Computed values

At the r2SCAN meta-GGA level, an In atom (bonded to 6 O; 3.45 Å from the defect) at an O vacancy holding one H (charge +1; as H on metal; the missing O was bonded to 3 In and 1 Zn; nearest metals In at 2.0 Å, Zn at 2.3 Å, In at 2.4 Å, In at 2.5 Å and Zn at 2.8 Å) in amorphous InGaZnO_x (In/Ga/Zn molar ratio 2/1/3) (remark: such values missed their lab check, which had only other elements; a learned potential made the glass) shows a quadrupole coupling C_Q of ¹¹⁵In of -227 MHz and a field-gradient asymmetry η of 0.47.
According to harmonic transition-state theory on optB88-vdW//rev-vdW-DF2, the reaction CH2CHCH(CH2)O* → CH2CHCHCH2* + O* on Ir(100) (remark: the same calculation in rev-vdW-DF2 missed its lab check on barriers) has a log10 of the forward rate constant in s⁻¹ (200 °C) of 7.4, a log10 of the forward rate constant in s⁻¹ (300 °C) of 8.5, a log10 of the forward rate constant in s⁻¹ (400 °C) of 9.3 and a log10 of the backward rate constant in s⁻¹ (300 °C, per site at unit coverages) of 1.8.
According to HSE06 hybrid DFT, a lanthanum-on-silicon substitution (La(Si)) in 4H-silicon carbide [P63mc] (4H, Si(k) site, neutral charge state, 1 unpaired electron) (remark: from a small supercell, whose images affect the defect strongly) has a distance from La to C (the nearest C) of 2.28 Å, a distance from La to C (the 2nd to 3rd nearest C) of 2.28 Å and a distance from La to C (the 4th nearest C) of 2.31 Å.
According to r2SCAN meta-GGA, an extra Au atom in amorphous Ta36Si14N50 (relaxed from the largest voids, mean over sites) (remark: not checked against measurements; a learned potential made the glass; the glass settled further at some sites; an estimate, as the glass settled further at some sites) has a solution energy (against bulk Au) of 1.57 eV.